rhombohedral Cd1 Pb2 Se4 Sn1 in R3m, no. 160 by PET-OMAD-S (machine-learned potential) -> volume 26.3 Å³/atom
rhombohedral Ni1 Rh4 in R3̄m, no. 166 by MACE-MPA-0 (machine-learned potential) -> bulk modulus B 265 GPa
monoclinic Al3 In1 Se4 in Cm, no. 8 by LDA (remark: doubtful: it includes the strain energy of another functional's geometry) -> enthalpy of mixing ΔH_mix from the R3m end members InSe and AlSe 1.213 meV per atom
monoclinic Ir1 Li2 Na2 O4 in C2/m, no. 12, (001) slab, 18.0 Å thick film by r2SCAN -> surface energy σ 0.46 J m⁻²
orthorhombic Cu2 Ge1 Mn1 Se4 in Pmn2₁, no. 31 by PBEsol (remark: doubtful: the moment doesn't fit the electron count, so bands are partly filled on this k-mesh) -> mean density of states in a window of roughly ±0.4 eV centred on EF 0.182 states/eV per atom, spin polarization around the Fermi energy -20.78 %, largest atomic spin magnetic moment 4.087 μ_B
trigonal Cd1 Mg1 O6 Zn4 in P3, no. 143, neutral Cd interstitial, 36-site supercell by r2SCAN -> max. displacement of host atoms 2.061 Å
Ag1 Ba1 Sb1, thin film exposing the (100) face, thickness ≈ 7 Å, indices referred to the ordered cell by HISS -> work function φ 3.42 eV
tetragonal Al5 Co1 Ir4 in P4/mmm, no. 123 by HSE12s -> mean density of states in a window of roughly ±0.2 eV centred on EF 0.125 states/eV per atom, spin polarization around the Fermi energy 15.81 %, largest atomic spin magnetic moment 1.527 μ_B